Calculations on the Nd-Ir-Pt compound Nd2Ir3Pt (R-3m, rhombohedral) with HSE06 (remark: doubtful: it includes the strain energy of another functional's geometry) yield an energy of mixing from NdPt2 and NdIr2 in the Fd-3m structure of -375.8 meV/atom.
With r²SCAN, we obtain for the Mg-Y-Ni-Bi compound MgYNi2Bi2 (P-3m1, trigonal) a density of 8.897 g/cm³, a mean distance to the nearest neighbour of 2.746 Å, a lattice constant a of 4.450 Å, a lattice constant c of 7.059 Å and a mean distance from the Y site to its 14 nearest neighbours of 3.358 Å.
With TM, we obtain for MgMoRh2 (P4/mmm) a theoretical band gap of 0.00 eV.
With GGA-PBEsol, we obtain for TiZrBSe (P-6m2, hexagonal) (on the lattice of ZrTiCSe) a density of states within about 0.2 eV of the Fermi level of 0.517 states/eV per atom.
Calculations on half-Heusler TiIrAs (F-43m) with MACE-MPA-0 (machine-learned potential) yield a bulk modulus of 195 GPa.
Calculations on Sc3CoAl3Si2 (P-62m) with r²SCAN yield a density of states within about 0.2 eV of the Fermi level of 0.315 states/eV per atom.
Calculations on CaHgO2 (R-3m) (+1.5% uniaxial strain along [11-20]) with DD-r2SCANH yield a theoretical smallest direct gap of 5.277 eV.
With WC, we obtain for the Ti-Cr-Ni-Al compound TiCrNiAl (F-43m, cubic) (-1.2% uniaxial strain along [001]) a theoretical band gap of 0.00 eV.
With GGA-PBEsol, we obtain for Ba2C (P4/nmm) a density of states within about 0.2 eV of the Fermi level of 1.300 states/eV per atom, a Drude plasma energy (mean over directions) of 1.545 eV, a Drude plasma energy (in the basal plane) of 1.741 eV, a Drude plasma energy (along c) of 1.050 eV, a resistivity times mean free path, ρλ (mean over directions) of 41.70 10⁻¹⁶ Ω m² and a resistivity times mean free path, ρλ (in the basal plane) of 33.48 10⁻¹⁶ Ω m².
Calculations on CaSiTeO6 (P-6c2, hexagonal) with AM05 yield a volume of 12.0 Å³ per atom.
Calculations on SnCdSiO5 (C2/c, monoclinic) (at 4 GPa) with M06-2X yield a theoretical smallest direct gap of 7.889 eV.
With PET-MAD-S 1.6 (machine-learned potential), we obtain for the magnesium gallium lead nitride MgGa2PbN4 (Pmm2, orthorhombic) a lowest optical phonon at the zone centre (negative if imaginary) of 101.5 cm⁻¹.